Computed values

| Compound | Space group | Method | Remark | Ratio of the second-greatest to the greatest of the three principal plasma energies |
|---|---|---|---|---|
| orthorhombic LiTiO2 | Pmc21 | r2SCAN | only rough, in a semimetal | 0.61 |